Task: estimate the r2SCAN+rVV10 result for a CaZn(110) slab [#221].
Answer: surface energy 0.8 J/m2

Task: estimate the DD-r2SCANH with spin-orbit coupling result for CuAu-ordered GaAlAs2 [#115].
Answer: excess of the least direct gap over the band gap by DD-r2SCANH 0.11 eV

Q: What does r2SCAN+rVV10 give for AgHg2BSe4 [I-42m]?
A: The density is 7.30 g/cm³, the energy above competing phases is 40 meV/atom and the cohesive energy is 2.89 eV/atom.

Task: estimate the TASK result for Sr3Sc4O9 [#146].
Answer: theoretical excess of the least direct gap over the band gap in TASK 0.02 eV

Task: estimate the DFT-r2SCAN result for TiTa2Mo [#71].
Answer: bulk modulus 186 GPa

Task: estimate the DFT-r2SCAN result for Mn5Fe2 [#15].
Answer: formation energy 0.1 eV/atom

Task: estimate the DFT-r2SCAN result for ZrTiInN [#164].
Answer: net magnetic moment 0.0 μB/atom

Task: estimate the DFT-HSE06 result for Sc8OsPt2 [#12].
Answer: theoretical band gap 0.0 eV

Q: What does DFT-HSE06 give for InGaSe3 [P61]?
A: The theoretical least direct gap is 2.33 eV.

Task: estimate the r2SCAN0 result for hexagonal Mg3BN3.
Answer: formation energy -1.0 eV/atom

Task: estimate the HSE06+D3 result for Sb8Te3S9 [#2].
Answer: net magnetic moment 0.0 μB/atom

Task: estimate the DFT-PBEsol result for Ti6Ge5 [Ibam].
Answer: density 6.33 g/cm³, energy above competing phases 9 meV/atom and states at Fermi level 0.90 per eV per atom

Q: What does DFT-r2SCAN give for an Y15MoAu16(311) slab [#225]?
A: The surface energy is 1.2 J/m2.

Task: estimate the DFT-r2SCAN result for a ScInS3(131) slab [#12].
Answer: ionization energy 6.4 eV

Task: estimate the DFT-r2SCAN result for Cs2BaNb2O7 [#42].
Answer: bulk modulus 49 GPa

Q: What does HSE06+D3 give for SbSiTe3 [#162]?
A: The formation energy is -0.1 eV/atom.

Task: estimate the r2SCAN+U (on a learned potential's structures, which DFT didn't relax again where its forces were small, with any size correction from that potential's own relaxations) result for Ca2GeO4 [Pnma].
Answer: migration barrier for interstitial H along the easiest path 0.417 eV

Q: What does G₀W₀@r2SCAN (with r2SCAN's spin-orbit coupling added) give for K3NaSe2 [#11]?
A: The theoretical least direct gap by G0W0 with spin-orbit coupling is 3.96 eV and the theoretical excess of the least direct gap over the band gap by G0W0 with spin-orbit coupling is 0.00 eV.

Q: What does DFT-r2SCAN give for Ca5VO6 [#12]?
A: The volume is 13 Å³/atom.

Q: What does r2SCAN+rVV10 give for Na2AuSb2 [#12]?
A: The net magnetic moment is 0.0 μB/atom.

Q: What does DFT-PBEsol give for a Cd2GaBi5(20-1) slab [#8]?
A: The surface energy is 0.3 J/m2.

Q: What does r2SCAN+rVV10 give for the (110) surface of PbGeS2 [Pmc21]?
A: The ionization energy is 4.9 eV.

Q: What does r2SCAN+rVV10 give for Mn3(PO4)2 [#14]?
A: The shear modulus is 37 GPa and the Young's modulus is 99 GPa.

Q: What does DFT-r2SCAN give for a KNaPrNbO5(111) slab [#129]?
A: The surface energy is 0.7 J/m2.